First-principles data

With SevenNet-0 (machine-learned potential), we obtain for a neutral O vacancy (3-fold site) in SrTa2Nb2O6 [P4/mmm] (33-atom cell, from the pure elements) an E<sub>f</sub> of 5.89 eV.